DFT-r2SCAN run on As occupying the Si site at the SiO2/Si(110) boundary, graded model, 0.8×10¹⁴/cm² (remark: another sort of site lies lower; a nearly equal site gives another shift; an idealized interface; this method failed its lab check) finished: E_seg (from bulk Si) = 0.01 eV
DFT-r2SCAN run on C in place of Si at the interface of NiSi(212) on Si(001), 0.56×10¹⁴ per cm² (remark: another sort of site lies lower; the contact is strongly strained; an idealized interface; this method failed its lab check) finished: E_seg (from bulk Si) = -0.31 eV, segregation energy E_seg from the NiSi interior = -2.32 eV
DFT-r2SCAN run on In0.25Ga0.75N/GaN(0001) heterojunction with an interfacial Cu interstitial, 0.95×10¹⁴/cm² finished: segregation energy E_seg from the GaN interior = -0.38 eV, segregation energy E_seg from the In0.25Ga0.75N interior = -0.01 eV
DFT-HSE06 run on O-for-As or O-for-P substitution at the heterointerface of In0.5Ga0.5As on (001)-oriented InP, 1.43×10¹⁴/cm² finished: segregation energy E_seg from the InP interior = -0.03 eV, segregation energy E_seg from the In0.5Ga0.5As interior = -0.19 eV, partition energy E_part (in In0.5Ga0.5As − in InP) = 0.16 eV
DFT-r2SCAN run on Ge in place of Si at the interface of TaSi2(10-10) on Si(001), 0.56×10¹⁴ per cm² (remark: the contact is strongly strained; an idealized interface; this method failed its lab check) finished: E_seg (from bulk Si) = -0.06 eV, segregation energy E_seg from the TaSi2 interior = -0.64 eV
DFT-r2SCAN run on TiSi(001)/Si(111) interface with Se substituted for Si, 1.95×10¹⁴/cm² (remark: the contact is strongly strained; a lone dopant may differ; an idealized interface; this method failed its lab check) finished: E_seg (from bulk Si) = -1.91 eV, segregation energy E_seg from the TiSi interior = -1.16 eV, impurity energy in bulk TiSi relative to bulk silicon = -0.75 eV
DFT-r2SCAN run on In0.25Ga0.75As/GaAs(001) heterojunction with an interfacial Cu interstitial, 0.78×10¹⁴/cm² finished: segregation energy E_seg from the GaAs interior = -0.12 eV, segregation energy E_seg from the In0.25Ga0.75As interior = 0.09 eV
DFT-HSE06 run on platinum replacing titanium at the interface of TiN(111) with 4H-SiC(0001), 3.05×10¹⁴/cm² (remark: the contact is strongly strained; a lone dopant may differ; an idealized interface; the same calculation in r2SCAN failed its lab check on Si and Ge) finished: segregation energy E_seg from the TiN interior = 0.17 eV
DFT-r2SCAN run on NiGe(101)/Ge(111) interface with Ga substituted for Ge, 0.9×10¹⁴/cm² (remark: an idealized interface; this method failed its lab check) finished: E_seg (from bulk Ge) = -0.60 eV, segregation energy E_seg from the NiGe interior = -0.30 eV
DFT-r2SCAN run on S on the shared Ge/Si sublattice at the interface of Ti5Si3(0001) with Si0.5Ge0.5(111), 1.88×10¹⁴/cm² (remark: another sort of site lies lower; the contact is strongly strained; a lone dopant may differ; an idealized interface; this method failed its lab check) finished: segregation energy E_seg from the Si0.5Ge0.5 interior = -3.49 eV, segregation energy E_seg from the Ti5Si3 interior = -1.55 eV, partition energy E_part (in Ti5Si3 − in Si0.5Ge0.5) = -1.93 eV
DFT-HSE06 run on Be in place of Ge at the interface of GaAs on Ge(110), 1.46×10¹⁴ per cm² finished: E_seg (from bulk Ge) = -0.13 eV
DFT-r2SCAN run on Mo_Ni at the NiSi0.5Ge0.5(10-1)/Si0.5Ge0.5(111) interface, 1.88×10¹⁴/cm² (remark: an idealized interface; this method failed its lab check) finished: segregation energy E_seg from the NiSi0.5Ge0.5 interior = -0.85 eV, n-type SBH modulation by the interfacial dopant, relative to the undoped contact = 0.17 eV
DFT-r2SCAN run on NiSi(010)/Si(001) interface with As substituted for Si, 1.69×10¹⁴/cm² (remark: a nearly equal site gives another shift; an idealized interface; this method failed its lab check) finished: E_seg (from bulk Si) = -0.59 eV, segregation energy E_seg from the NiSi interior = -0.84 eV, impurity energy in bulk NiSi relative to bulk silicon = 0.24 eV, n-type SBH modulation by the interfacial dopant, relative to the undoped contact = -0.17 eV
DFT-HSE06 run on Br_i at the Ge/Si0.25Ge0.75(001) heterointerface, 1.59×10¹⁴/cm² (remark: the alloy is an ordered stand-in) finished: segregation energy E_seg from the Si0.25Ge0.75 interior = -0.14 eV
DFT-r2SCAN run on Al in place of Si at the interface of C49-TiSi2(021) on Si(110), 1.19×10¹⁴ per cm² (remark: the contact is strongly strained; the reference site may not be converged; an idealized interface; this method failed its lab check) finished: E_seg (from bulk Si) = -1.18 eV, segregation energy from bulk C49-TiSi2 = -0.04 eV, impurity energy difference between bulk C49-TiSi2 and bulk Si, E(C49-TiSi2) − E(Si) = -1.15 eV
DFT-HSE06 run on B in place of Si at the interface of ZrSi2(010) on Si(001), 1.69×10¹⁴ per cm² (remark: the contact is strongly strained; the reference site may not be converged; a lone dopant may differ; an idealized interface; the same calculation in r2SCAN failed its lab check) finished: E_seg (from bulk Si) = -0.86 eV, segregation energy E_seg from the ZrSi2 interior = -0.79 eV, impurity energy in bulk ZrSi2 relative to bulk silicon = -0.07 eV
DFT-r2SCAN run on Al in place of Si at the interface of CoSi2(110) on Si(110), 0.8×10¹⁴ per cm² (remark: the contact is strongly strained; the reference site may not be converged; an idealized interface; this method failed its lab check) finished: E_seg (from bulk Si) = -1.22 eV, segregation energy E_seg from the CoSi2 interior = -0.34 eV
DFT-r2SCAN run on Ge in place of Si at the interface of C54-TiSi2(111) on Si(001), 0.56×10¹⁴ per cm² (remark: an idealized interface; this method failed its lab check) finished: E_seg (from bulk Si) = -0.03 eV, impurity segregation energy at the interface with respect to bulk TiSi2 (C54) = -0.32 eV, n-type SBH modulation by the interfacial dopant, relative to the undoped contact = -0.01 eV
DFT-r2SCAN run on Ti substituting for Ni at the NiSi(001)/Si(001) interface, 0.56×10¹⁴/cm² (remark: the contact is strongly strained; an idealized interface; this method failed its lab check) finished: segregation energy E_seg from the NiSi interior = -1.84 eV
DFT-HSE06 run on interfacial Tl_Ge or Tl_Si defect in the Ge/Si(111) heterostructure, 1.95×10¹⁴/cm² finished: E_seg (from bulk Si) = -0.37 eV, E_seg (from bulk Ge) = 0.06 eV, partitioning energy (bulk Ge minus bulk Si) = -0.43 eV
DFT-HSE06 run on aluminum contact on silicon, Al(001)/Si(001), with arsenic replacing silicon at the interface, 1.69×10¹⁴/cm² (remark: the contact is strongly strained; the reference site may not be converged; a lone dopant may differ; an idealized interface; the same calculation in r2SCAN failed its lab check) finished: E_seg (from bulk Si) = -1.50 eV
DFT-r2SCAN run on P in place of Si at the interface of HfSi2(010) on Si(001), 1.69×10¹⁴ per cm² (remark: the contact is strongly strained; an idealized interface; this method failed its lab check) finished: E_seg (from bulk Si) = -0.71 eV, segregation energy E_seg from the HfSi2 interior = -0.13 eV, impurity energy in bulk HfSi2 relative to bulk silicon = -0.58 eV
DFT-r2SCAN run on Sb dopant on the interfacial As site of the TiN(001)/In0.5Ga0.5As(001) contact, 0.72×10¹⁴/cm² (remark: an idealized interface; this method failed its lab check on Si and Ge) finished: segregation energy E_seg from the In0.5Ga0.5As interior = -0.35 eV
DFT-r2SCAN run on Mo dopant on the interfacial Co site of the CoSi2(001)/Si0.5Ge0.5(001) contact, 1.62×10¹⁴/cm² (remark: the contact is strongly strained; a lone dopant may differ; an idealized interface; this method failed its lab check) finished: segregation energy E_seg from the CoSi2 interior = -0.10 eV